Calculated properties

| crystal | case | functional | remark | result |
|---|---|---|---|---|
| Al(C2H5)3F* decomposition to Al(C2H5)2F* + C2H5* on an Al-terminated γ-TiAl(110) slab | - | harmonic transition-state theory on RPBE//rev-vdW-DF2 | - | log10 of the forward rate constant in s⁻¹ at 200 °C 2.7; log10 of the forward rate constant in s⁻¹ at 300 °C 4.3; log10 of the forward rate constant in s⁻¹ at 400 °C 5.4; log10 k_b (s⁻¹ per site, unit coverages) at 300 °C 3.4 |
| splitting of CCHCO* into co-products CHC* and CO* on the (0001) face of ruthenium | - | harmonic transition-state theory on rev-vdW-DF2 | this method missed its lab check on barriers | log10 of the forward rate constant in s⁻¹ at 200 °C 4.8; log10 of the forward rate constant in s⁻¹ at 300 °C 6.4; log10 of the forward rate constant in s⁻¹ at 400 °C 7.6; log10 k_b (s⁻¹ per site, unit coverages) at 300 °C -0.2 |
| Al(CH3)2* → Al(CH3)* + CH3* on Al-terminated θ-CuAl2(001) | - | harmonic transition-state theory on RPBE//rev-vdW-DF2 | - | log10 of the forward rate constant in s⁻¹ at 200 °C 12.3; log10 of the forward rate constant in s⁻¹ at 300 °C 12.4; log10 of the forward rate constant in s⁻¹ at 400 °C 12.5; log10 k_b (s⁻¹ per site, unit coverages) at 300 °C 7.9 |
| the reaction Hf(N(CH3)2)2(NH2)* + H* → Hf(N(CH3)2)(NH2)* + HN(CH3)2* on Hf/N-terminated HfN(100) | - | harmonic transition-state theory on optB88-vdW//rev-vdW-DF2 | the same calculation in rev-vdW-DF2 missed its lab check on barriers; the program warned about an electronic state; a lower minimum lies just before the saddle; only an estimate, as no saddle converged | log10 of the site-normalized forward rate constant in s⁻¹ at unit coverages, 200 °C -4.3; log10 of the site-normalized forward rate constant in s⁻¹ at unit coverages, 300 °C -1.0; log10 of the site-normalized forward rate constant in s⁻¹ at unit coverages, 400 °C 1.3 |
| the reaction Al(N(CH3)2)(CH3)* → Al(N(CH3)2)* + CH3* on Mo(321) | - | harmonic transition-state theory on r2SCAN+rVV10//rev-vdW-DF2 | the same calculation in rev-vdW-DF2 missed its lab check on barriers | log10 of the forward rate constant in s⁻¹ at 200 °C 11.1; log10 of the forward rate constant in s⁻¹ at 300 °C 11.3; log10 of the forward rate constant in s⁻¹ at 400 °C 11.4; log10 k_b (s⁻¹ per site, unit coverages) at 300 °C 4.8 |
| reaction MoH2Cp2* → MoH2(cyclo[CCHCHCHCH])(Cp)* + H* on Si-terminated hexagonal MoSi2(10-11) | - | harmonic transition-state theory on optB88-vdW//rev-vdW-DF2 | the same calculation in rev-vdW-DF2 missed its lab check on barriers | log10 of the forward rate constant in s⁻¹ at 200 °C 2.6; log10 of the forward rate constant in s⁻¹ at 300 °C 4.2; log10 of the forward rate constant in s⁻¹ at 400 °C 5.4; log10 k_b (s⁻¹ per site, unit coverages) at 300 °C -7.3; log10 of the reaction probability per gas-surface collision at 300 °C -1.5 |
| reaction RuCl2(CO)3* + H* → RuCl(CO)3* + HCl* on Al-terminated RuAl(100) | - | harmonic transition-state theory on optB88-vdW//rev-vdW-DF2 | the same calculation in rev-vdW-DF2 missed its lab check on barriers; only an estimate, as no saddle converged | log10 of the site-normalized forward rate constant in s⁻¹ at unit coverages, 200 °C -7.0; log10 of the site-normalized forward rate constant in s⁻¹ at unit coverages, 300 °C -3.6; log10 of the site-normalized forward rate constant in s⁻¹ at unit coverages, 400 °C -1.1; log10 k_b (s⁻¹ per site, unit coverages) at 300 °C 7.3 |
| surface decomposition of OSiO* to SiO* + O* on the Si termination of TaSi2(10-12) | - | harmonic transition-state theory on optB88-vdW//rev-vdW-DF2 | the same calculation in rev-vdW-DF2 missed its lab check on barriers | log10 of the forward rate constant in s⁻¹ at 200 °C 7.1; log10 of the forward rate constant in s⁻¹ at 300 °C 8.1; log10 of the forward rate constant in s⁻¹ at 400 °C 8.8 |
| the reaction SiHF3* → SiHF2* + F* on Ir(111) | - | harmonic transition-state theory on RPBE//rev-vdW-DF2 | it probably has a faster way to split; the reactant is unbound in this method, so this means little | log10 of the forward rate constant in s⁻¹ at 200 °C -2.7; log10 of the forward rate constant in s⁻¹ at 300 °C -0.2; log10 of the forward rate constant in s⁻¹ at 400 °C 1.6 |
| reaction AlH(acac)* → Al(acac)* + H* on Cu(111) | acac: acetylacetonate | harmonic transition-state theory on r2SCAN+rVV10//rev-vdW-DF2 | the same calculation in rev-vdW-DF2 missed its lab check on barriers | log10 of the forward rate constant in s⁻¹ at 200 °C 10.8; log10 of the forward rate constant in s⁻¹ at 300 °C 11.2; log10 of the forward rate constant in s⁻¹ at 400 °C 11.5; log10 k_b (s⁻¹ per site, unit coverages) at 300 °C 10.7 |
| elementary step CH3NH2* → CH3* + NH2* on CoSi(100) with mixed Co/Si termination | - | harmonic transition-state theory on optB88-vdW//rev-vdW-DF2 | the same calculation in rev-vdW-DF2 missed its lab check on barriers; only an estimate, as no saddle converged | log10 of the forward rate constant in s⁻¹ at 200 °C -4.8; log10 of the forward rate constant in s⁻¹ at 300 °C -1.8; log10 of the forward rate constant in s⁻¹ at 400 °C 0.4; log10 k_b (s⁻¹ per site, unit coverages) at 300 °C -5.3; log10 of the reaction probability per gas-surface collision at 300 °C -6.6 |
| dissociation of adsorbed CH3C(CH)(CH3)NH2 into adsorbed CH3C(C)(CH3)NH2 and H on Rh(111) | - | harmonic transition-state theory on rev-vdW-DF2 | this method missed its lab check on barriers | log10 of the forward rate constant in s⁻¹ at 200 °C 10.7; log10 of the forward rate constant in s⁻¹ at 300 °C 11.1; log10 of the forward rate constant in s⁻¹ at 400 °C 11.5; log10 k_b (s⁻¹ per site, unit coverages) at 300 °C 7.7 |
| elementary step SiCl2CH2CHCH2* → CH2CHCH2* + SiCl2* on NiSi(111) with mixed Ni/Si termination | - | harmonic transition-state theory on r2SCAN+rVV10//rev-vdW-DF2 | the same calculation in rev-vdW-DF2 missed its lab check on barriers; the saddle has no imaginary mode on a rigid slab | log10 of the forward rate constant in s⁻¹ at 200 °C -1.5; log10 of the forward rate constant in s⁻¹ at 300 °C 1.0; log10 of the forward rate constant in s⁻¹ at 400 °C 2.8; log10 k_b (s⁻¹ per site, unit coverages) at 300 °C -3.7 |
| the reaction Ti(CH2)(CH3)* → Ti(CH3)* + CH2* on Si-terminated C49-TiSi2(021) (axes a < c < b) | - | harmonic transition-state theory on RPBE//rev-vdW-DF2 | - | log10 of the forward rate constant in s⁻¹ at 200 °C 4.7; log10 of the forward rate constant in s⁻¹ at 300 °C 6.2; log10 of the forward rate constant in s⁻¹ at 400 °C 7.2; log10 k_b (s⁻¹ per site, unit coverages) at 300 °C 7.7 |
| reaction Ni(tmeda)* → Ni(CH3N(CH2)CH2CH2N(CH3)CH3)* + H* on Al/Ni-terminated NiAl(110) | tmeda: tetramethylethylenediamine | harmonic transition-state theory on optB88-vdW//rev-vdW-DF2 | the same calculation in rev-vdW-DF2 missed its lab check on barriers; the barrier may be too low, as DFT didn't follow the whole path | log10 of the forward rate constant in s⁻¹ at 200 °C 3.6; log10 of the forward rate constant in s⁻¹ at 300 °C 5.3; log10 of the forward rate constant in s⁻¹ at 400 °C 6.5; log10 k_b (s⁻¹ per site, unit coverages) at 300 °C 8.8 |
| the reaction CH3CH2CH2CH3* → CH3CH2CH2CH2* + H* on Si-terminated Mo3Si(110) | - | harmonic transition-state theory on r2SCAN+rVV10//rev-vdW-DF2 | the same calculation in rev-vdW-DF2 missed its lab check on barriers; the barrier may be too low, as DFT didn't follow the whole path | log10 of the forward rate constant in s⁻¹ at 200 °C 0.4; log10 of the forward rate constant in s⁻¹ at 300 °C 2.4; log10 of the forward rate constant in s⁻¹ at 400 °C 3.7; log10 k_b (s⁻¹ per site, unit coverages) at 300 °C 3.7; log10 of the reaction probability per gas-surface collision at 300 °C -9.8 |
| the reaction Ti(NH2)Br3* → Ti(NH2)Br2* + Br* on N/Ti-terminated TiN(100) | - | harmonic transition-state theory on RPBE//rev-vdW-DF2 | - | log10 of the forward rate constant in s⁻¹ at 200 °C 4.4; log10 of the forward rate constant in s⁻¹ at 300 °C 6.0; log10 of the forward rate constant in s⁻¹ at 400 °C 7.0; log10 k_b (s⁻¹ per site, unit coverages) at 300 °C 10.0 |
| the reaction Al(CH3CH(CH2)CH3)2(Me-amd)* → Al(CH3CH(CH2)CH3)(Me-amd)* + CH3CH(CH2)CH3* on Al/Rh-terminated RhAl(110) | Me-amd: N,N'-dimethylacetamidinate | harmonic transition-state theory on r2SCAN+rVV10//rev-vdW-DF2 | the same calculation in rev-vdW-DF2 missed its lab check on barriers | log10 of the forward rate constant in s⁻¹ at 200 °C 9.5; log10 of the forward rate constant in s⁻¹ at 300 °C 10.3; log10 of the forward rate constant in s⁻¹ at 400 °C 10.8; log10 k_b (s⁻¹ per site, unit coverages) at 300 °C 5.2; log10 of the reaction probability per gas-surface collision at 300 °C 0.0 |
| dissociation of adsorbed MoO(NH)(OH) into adsorbed Mo(NH)(OH) and O on Mo/N-terminated β-Mo2N(001) | - | harmonic transition-state theory on r2SCAN+rVV10//rev-vdW-DF2 | the same calculation in rev-vdW-DF2 missed its lab check on barriers | log10 of the forward rate constant in s⁻¹ at 200 °C 3.8; log10 of the forward rate constant in s⁻¹ at 300 °C 5.4; log10 of the forward rate constant in s⁻¹ at 400 °C 6.5; log10 k_b (s⁻¹ per site, unit coverages) at 300 °C 7.2 |
| reaction CO* → C* + O* on Si-terminated tetragonal WSi2(112) | - | harmonic transition-state theory on RPBE//rev-vdW-DF2 | the surface itself rearranges | log10 of the forward rate constant in s⁻¹ at 200 °C 0.5; log10 of the forward rate constant in s⁻¹ at 300 °C 2.5; log10 of the forward rate constant in s⁻¹ at 400 °C 3.9; log10 k_b (s⁻¹ per site, unit coverages) at 300 °C -0.3; log10 of the reaction probability per gas-surface collision at 300 °C -10.6 |
| the reaction Ni(CH2CHCH2)2* + H* → Ni(CH2CHCH2)* + CH3CHCH2* on Si-terminated NiSi2(111) | - | harmonic transition-state theory on optB88-vdW//rev-vdW-DF2 | the same calculation in rev-vdW-DF2 missed its lab check on barriers; the saddle is only one stage's, and another may be higher; DFT didn't follow the whole path | log10 of the site-normalized forward rate constant in s⁻¹ at unit coverages, 200 °C 5.9; log10 of the site-normalized forward rate constant in s⁻¹ at unit coverages, 300 °C 7.3; log10 of the site-normalized forward rate constant in s⁻¹ at unit coverages, 400 °C 8.3; log10 k_b (s⁻¹ per site, unit coverages) at 300 °C 3.0 |
| dissociation of adsorbed CHNH into adsorbed HCN and H on W(110) | - | harmonic transition-state theory on r2SCAN+rVV10//rev-vdW-DF2 | the same calculation in rev-vdW-DF2 missed its lab check on barriers | log10 of the forward rate constant in s⁻¹ at 200 °C 3.2; log10 of the forward rate constant in s⁻¹ at 300 °C 4.9; log10 of the forward rate constant in s⁻¹ at 400 °C 6.2; log10 k_b (s⁻¹ per site, unit coverages) at 300 °C -3.9 |
| reaction Ti(CH3NCH2)(N(CH3)2)* → Ti(N(CH3)2)* + CH3NCH2* on Al-terminated Al3Ti(110) | - | harmonic transition-state theory on r2SCAN+rVV10//rev-vdW-DF2 | the same calculation in rev-vdW-DF2 missed its lab check on barriers; may include the slab's own magnetism; the program warned about an electronic state | log10 of the forward rate constant in s⁻¹ at 200 °C -6.1; log10 of the forward rate constant in s⁻¹ at 300 °C -2.8; log10 of the forward rate constant in s⁻¹ at 400 °C -0.5 |
| AlH(CH3)2Cl* + ScCl2* → AlH(CH3)Cl* + Sc(CH3)Cl2* step on the (111) surface of Al3Sc with mixed Al/Sc termination | - | harmonic transition-state theory on RPBE//rev-vdW-DF2 | the saddle is only one stage's, and another may be higher; the barrier may be too low, as DFT didn't follow the whole path; DFT didn't follow the whole path | log10 of the site-normalized forward rate constant in s⁻¹ at unit coverages, 200 °C 5.1; log10 of the site-normalized forward rate constant in s⁻¹ at unit coverages, 300 °C 6.2; log10 of the site-normalized forward rate constant in s⁻¹ at unit coverages, 400 °C 7.0; log10 k_b (s⁻¹ per site, unit coverages) at 300 °C 6.5 |